Calculated properties

formula & space group & method & formation energy referenced to the P4/mmm phases of BaYSe2H and BaYTe2H [meV/atom] \\
\hline
BaYTeSeH & Pmmm, orthorhombic & DFT (PBEsol) & 23.93 \\